Calculated properties

orthorhombic As2 Ga3 In1 N2 (Cmm2, orthorhombic) by r2SCAN => cell volume per atom 17.6 Å^3/atom
orthorhombic Mn4 Si1 V3 (Pmmm, orthorhombic) by r2SCAN (remark: doubtful) => density of states within about 0.2 eV of the Fermi energy 0.309 states/eV per atom, DOS spin polarization near E_F 73.90 %, largest on-site spin moment 3.094 μ_B
tetragonal As2 Au1 In3 S2 (P-4m2, tetragonal) by r2SCAN (remark: without LO-TO splitting) => highest optical phonon frequency at Γ 283 1/cm
rhombohedral Au1 Pd2 V1 (R-3m, rhombohedral) by WC => density of states within about 0.2 eV of the Fermi energy 0.912 states/eV per atom, mean carrier speed at the Fermi energy 4.067 10⁵ m/s